| Compound | Symmetry | System | Functional | non-dissociative H2O adsorption energy with the r2SCAN functional [eV] |
|---|---|---|---|---|
| güggenite (Cu2MgO3) | - | (110) surface | r²SCAN | -1.02 |
| (110) CaCu2Si surface | Pnma | - | r²SCAN | -0.97 |